Computed values

Formula	Symmetry	Functional	Remark	Result
CsMoF7	#205	DFT (r2SCAN)	-	bulk over shear modulus 2.36; longitudinal sound speed 2.49 km/s; transverse sound speed 1.30 km/s; mean sound speed 1.45 km/s; Debye temperature 169 K; minimum lattice thermal conductivity 0.43 W/(m K)
Mg2Au2Sb	#127	DFT (r2SCAN)	-	volume 19.8 Å³ per atom
Nd2Br3	C2/m	r²SCAN+rVV10	4f levels left out	energy above hull 0.0 meV/atom; density 5.49 g/cm³
Nb6Pd5Au	#71	DFT (r2SCAN)	-	reflectance (450 nm) 48 %; reflectance (550 nm) 63 %; reflectance (633 nm) 70 %; reflectance (650 nm) 70 %